Computed values

2H-MoS2 (P63/mmc) with Te on 2.08% of the S sites (7.7×10²⁰ cm⁻³), bulk layered crystal, periodic array of neutral dopants, at the undoped r2SCAN+rVV10 lattice, site symmetry 3m; r2SCAN+rVV10 (remark: not checked against measurements); mean nearest-neighbor distance of Te 2.688 Å; displacement of Te from the lattice site 0.35 Å; mean nearest-neighbor distance of the replaced atom in the undoped host 2.405 Å